Simulation summary

PBEsol run on Sr2PbSnO6 [I4/m] finished: ΔEf = -2.0 eV per atom
PBE+U run on Gd2AsP5 [C2/m] finished: ΔEf = -0.6 eV per atom
PBE run on spinel nickel cobaltite [No. 227] (remark: doubtful: it includes the strain energy of another functional's geometry) finished: ΔEf = -1.0 eV per atom
MACE-MPA-0 (machine-learned potential) run on Ta3HfC2As2 [No. 156] finished: ΔEf = -0.4 eV per atom
SevenNet-l3i5 (machine-learned potential) run on KScSn2O6 (potassium scandium tin oxide) [No. 38] finished: ΔEf = -1.9 eV per atom
PBEsol run on CsInMo2O8 (cesium indium molybdenum oxide) [No. 164] finished: ΔEf = -2.0 eV per atom
PBE run on ordered Ta0.2Nb0.8N [No. 187] (remark: doubtful: it includes the strain energy of another functional's geometry) finished: ΔEf = -1.2 eV per atom
SCAN run on Li2Ag intermetallic [No. 160] (remark: doubtful: it includes the strain energy of another functional's geometry) finished: ΔEf = -0.1 eV per atom